First-principles data

Ag9Cu [No. 83] by r2SCAN meta-GGA → calculated band gap 0.00 eV
Cd3Ga3Si2SbO14 [No. 150] by r2SCAN meta-GGA → heat of formation -2.09 eV/atom
hydrogen iodide (HI) [No. 225], at 1.5 GPa by rev-vdW-DF2 → reflectivity at 589 nm 75.47 %, n at 589 nm 3.188, absorption index k at 589 nm 5.870, n at 193 nm 2.228, absorption index k at 193 nm 1.151
MnFe3C4 [No. 25] by DFT-LDA → DOS within ~0.2 eV of EF 0.556 states/eV per atom